ordered Cs0.5Rb1.5Se (P-4m2) by HSEsol -> calculated smallest direct gap 2.639 eV, hole mass (harmonic mean over directions) 1.959 m_e, shear modulus (Hill average) 6.58 GPa, Young's modulus (Hill average) 17.29 GPa, elastic constant C11 24.10 GPa, elastic constant C12 12.49 GPa
La2Ag3AuSi4 (C222), at 4.5 GPa by BEEF-vdW -> density of states within about 0.2 eV of the Fermi level 0.255 states/eV per atom
Na2TlPSe4 (I-42m), at 6 GPa by PET-OMat-S (machine-learned potential) -> volume 24 Å³ per atom
Cs2N3I (P4/mbm) by r2SCAN+D3(BJ) -> volume 30 Å³ per atom